With MS-PBEl, we obtain for a neutral V_Au center in Y2AuZn in P4/mmm (32-atom simulation cell, with respect to the elemental phases) (remark: doubtful: it includes the strain energy of another functional's geometry) a formation energy of 2.3 eV. Calculations on the (10-10) face of Ni5Si in P-62m (7.3 Å thin film) with r2SCAN+rVV10 yield a density of states within about 0.2 eV of the Fermi level of 1.723 states/eV per atom. With vdW-DF-cx, we obtain for L12 NbRh3 a density of states within about 0.4 eV of the Fermi level of 0.637 states/eV per atom. Calculations on Zn substituting for Al in WFe4Al in F-43m (1 in 4) with PBEsol yield a density of states within about 0.4 eV of the Fermi level of 1.006 states/eV per atom, a spin polarisation near the Fermi level of -10.42 %, a net spin moment of the cell of 22.5 μB and a largest spin moment on one atom of 1.530 μB. Calculations on a neutral V_Ti center (8-fold site) in Ti3TaRu2 in P4/mmm (cell size N_atoms = 24) with PBEsol yield a density of states within about 0.4 eV of the Fermi level of 0.793 states/eV per atom. Calculations on the (110) face of NbVFe2 in P4/mmm (5.9 Å thin film) with LDA (remark: doubtful) yield a work function of 4.3 eV. Calculations on the (100) face of SrAu5Ga in I-4m2 (3.6 Å thin film) with PBEsol yield a theoretical band gap of 0.0 eV. With r²SCAN, we obtain for the (10-10) face of Zr2V3Ru in P6_3/mmc (4.5 Å thin film) a surface energy of 2.4 J/m2. Calculations on the (101) face of tetragonal sodium tetrahydroaluminate (9.0 Å thin film) with HSE06 yield an ionization potential of 6.4 eV. Calculations on the (110) surface of TiMnIrGe in F-43m (6.3 Å film) with r²SCAN (remark: doubtful) yield a work function of 4.4 eV. With PBEsol, we obtain for an Au_Cu center in ScCuGa2 in Cmcm (1 out of 8) a density of states within about 0.4 eV of the Fermi level of 0.397 states/eV per atom. With r2SCAN+D3(BJ), we obtain for a two-dimensional structure of vanadium(IV) sulfide in Cmce (2-layer) a largest spin moment on one atom of 1.030 μB. With r²SCAN, we obtain for the (101) surface of Sc2Ge in P4/nmm (10.6 Å film) a surface energy of 1.6 J/m2. Calculations on In9SnBi2 in P4/mmm with PBEsol yield a lattice constant a of 4.720 Å and a lattice constant c of 14.50 Å. With r2SCAN+SOC, we obtain for Ti5Rh4Pt in P4/mmm a density of states within about 0.2 eV of the Fermi level of 1.080 states/eV per atom. With r²SCAN, we obtain for the (110) surface of KHgTlTe in F-43m (8.5 Å film) (remark: doubtful: the cells may differ in a second way, such as a distortion that only some of them made, so their differences needn't come from the stated change) an ionization potential of 4.1 eV. Calculations on SrAl3Si in I4mm with MS-PBEl yield a density of states within about 0.4 eV of the Fermi level of 0.371 states/eV per atom. With r2SCAN+rVV10, we obtain for the (110) surface of Ti2CoPd in P4/mmm (5.9 Å film) (remark: doubtful) a work function of 4.1 eV. With LDA, we obtain for IrPTe in Pmn2_1 (remark: doubtful: it includes the strain energy of another functional's geometry) a formation energy of -0.4 eV/atom. With PBEsol, we obtain for the (11-20) face of Pb2SnSeTe2 in P3m1 (8.9 Å thin film) an electron affinity of 3.9 eV. Calculations on La2Pd2ZnSn in Pmc21 with r²SCAN yield a formation energy of -0.8 eV/atom. Calculations on the (10-10) surface of Ni2Cu7 in P-31m (3.7 Å film) with r2SCAN+SOC yield a work function of 4.4 eV. Calculations on a neutral V_Ca center in Ca3Sn in P6_3/m (cell size N_atoms = 24) with HSE06 yield a density of states within about 0.4 eV of the Fermi level of 0.257 states/eV per atom. Calculations on a neutral V_Al center in AlB3N4 in P-43m (cell size N_atoms = 64) with N12 yield a net spin moment of the cell of 3 μB and a largest spin moment on one atom of 0.501 μB.